perovskite SrHfO3 with 1 Mg for Hf and 1 W for Hf in 8 formula units, lowest arrangement found, stress-free, space group P-1, pseudocubic axes a ≤ b ≤ c by PBEsol (remark: not checked against measurements) -> lattice constant a 4.043 Å, lattice constant b 4.046 Å, lattice constant c 4.053 Å, volume per formula unit 66.29 Å³, mean bond angle at the anions that join octahedra 158.1 degrees, largest deviation of a cell angle from 90° 0.3 degrees
F⁻-induced Si-Ge bond rupture with NH4⁺ present in the SiH(GeH3)(OH)-GeH3 cluster model of SiGe in aqueous media, 3 additional explicit water molecules, 1 M preassociated etchant, associative pathway by PBE0-D3(BJ)/SMD//B3LYP-D4 (remark: this method missed its lab check; no saddle was found, so a constrained structure stands in for it) -> Gibbs energy of the first transition state relative to the separated reactants (Si-F forms, 25 °C) 35.9 kJ/mol
Si(111), with one H on each top Si atom, etch step (*Si)GeI3 + H2O(g) → *SiH + GeI3(OH)(g) (H2O breaking the last Ge-Si back bond), 1.15 nm² cell by HSE06-D3(BJ)//r²SCAN+rVV10 (remark: its k-points omit Γ, so the gap may be too wide) -> computed gap of the thin slab with its surface states (before the step) 1.84 eV, highest occupied level of the slab (before the step, relative to vacuum) -5.81 eV, lowest unoccupied level of the slab (before the step, relative to vacuum) -3.97 eV, computed gap of the thin slab with its surface states (after the step, with any gaseous product gone) 1.85 eV, highest occupied level of the slab (after the step, with any gaseous product gone, relative to vacuum) -5.27 eV, lowest unoccupied level of the slab (after the step, with any gaseous product gone, relative to vacuum) -3.42 eV
SiH4* + Br* → SiH3* + HBr* on Mo3Si(110) (Si termination, precovered with 7.4 Br per nm²), periodic surface cell of 1.35 square nanometres by rev-vdW-DF2 (remark: this method missed its lab check on clean surfaces' barriers; the barrier may be too high, as the path starts above the reactants' lowest state; the layer rearranges into a higher form than its reference, and a lower one may exist; only an estimate, as no saddle converged) -> activation barrier from the separately adsorbed reactants 3.27 eV
zinc-blende gallium phosphide (space group F-43m, cubic), diffusion of interstitial Ge, path: the lowest for long-range travel, charge +2 by r2SCAN (remark: a rival form or path lies close; not checked against measurements) -> migration volume (positive if pressure raises the barrier) 3.8 Å³, slope of the migration barrier with tensile biaxial strain in the (001) plane (minimum over orientations) -32 meV/%, slope of the migration barrier with tensile biaxial strain in the (001) plane (maximum over orientations) -8 meV/%, slope of the migration barrier with tensile strain under uniaxial stress along [110] (minimum over orientations) -69 meV/%, slope of the migration barrier with tensile strain under uniaxial stress along [110] (maximum over orientations) 37 meV/%
W substituting for Al at the (211) twin boundary of θ-CuAl2, 1.36 solute atoms/nm² by r2SCAN (remark: not checked against measurements; may include another fault beside the boundary) -> segregation energy from the same sort of site in bulk CuAl2 (negative if bound) (most stable site) -0.81 eV
rhodium(430) slab (space group Fm-3m, cubic), stepped surface with (110) terraces, unreconstructed by r²SCAN+rVV10 on rescaled PBEsol geometries (remark: not checked against measurements; run without spin, though a magnetic state lies lower) -> work function 4.61 eV; vs observed: Rh (Fm-3m): work function = 4.98 eV (thermionic)
hydroxylated monoclinic HfO2(-111), with 2.3 terminal OH and 2.3 bridging OH per nm², band of the Mo-O stretch of OH bonded to Hf and Mo (one mode per cell) at the reacting site after the step O-MoF5* + H2O → O-MoF4(OH)* + HF (earlier: MoF6 binds at O-H and loses F as HF), 1.3 nm² cell by rev-vdW-DF2 (remark: not checked against measurements; other bonds also changed, which the equation doesn't show; the product may have lower forms) -> infrared intensity (per cell, field normal to the surface) 2.1 km/mol